{"compound": "titanium oxide (Ti6O11)", "space_group": "C2/m", "method": "DFT-r2SCAN", "G [GPa]": 42, "Young's modulus (Y) [GPa]": 109}
{"compound": "beta-Be3N2", "method": "r2SCAN+rVV10", "G [GPa]": 190, "Young's modulus (Y) [GPa]": 445}
{"compound": "Li-Ag-Zn compound LiAgZn14", "space_group": "Amm2", "method": "DFT-r2SCAN", "G [GPa]": 30, "Young's modulus (Y) [GPa]": 79}
{"compound": "Zr-Ag-Al compound Zr2Ag2Al", "space_group": "P4mm", "method": "DFT-r2SCAN", "G [GPa]": 37, "Young's modulus (Y) [GPa]": 100}
{"compound": "nickel niobium oxide (NiNbO4)", "space_group": "C2/m", "method": "DFT-r2SCAN", "G [GPa]": 49, "Young's modulus (Y) [GPa]": 135}
{"compound": "CaNi4B", "space_group": "P6/mmm", "method": "DFT-PBEsol", "G [GPa]": 69, "Young's modulus (Y) [GPa]": 180}
{"compound": "Sr4Nb5O15", "space_group": "C2/m", "method": "DFT-r2SCAN", "G [GPa]": 103, "Young's modulus (Y) [GPa]": 262}
{"compound": "cobalt gallium germanide (Co2GaGe2)", "space_group": "P-3m1", "method": "DFT-r2SCAN", "G [GPa]": 65, "Young's modulus (Y) [GPa]": 171}
{"compound": "YSF", "space_group": "P2_13", "method": "r2SCAN+rVV10", "G [GPa]": 38, "Young's modulus (Y) [GPa]": 100}
{"compound": "sodium molybdenum telluride (NaMo3Te3)", "space_group": "P6_3/m", "method": "r2SCAN+rVV10", "G [GPa]": 23, "Young's modulus (Y) [GPa]": 57}
{"compound": "copper iron iodide (Cu2FeI4)", "space_group": "I-4", "method": "r2SCAN+rVV10", "G [GPa]": 12, "Young's modulus (Y) [GPa]": 32}
{"compound": "NbMnSi", "space_group": "P-62m", "method": "DFT-r2SCAN", "G [GPa]": 109, "Young's modulus (Y) [GPa]": 266}
{"compound": "lanthanum lutetium oxide (LaLuO3)", "space_group": "Cm", "method": "DFT-r2SCAN", "G [GPa]": 56, "Young's modulus (Y) [GPa]": 149}
{"compound": "magnesium indium sulfide (MgIn2S4)", "space_group": "Fd-3m", "method": "r2SCAN+rVV10", "G [GPa]": 27, "Young's modulus (Y) [GPa]": 73}
{"compound": "magnesium zirconium nitride (MgZrN2)", "space_group": "R-3m", "method": "DFT-r2SCAN", "G [GPa]": 134, "Young's modulus (Y) [GPa]": 325}
{"compound": "osmium beryllium silicide (OsBeSi)", "space_group": "Ama2", "method": "DFT-r2SCAN", "G [GPa]": 188, "Young's modulus (Y) [GPa]": 453}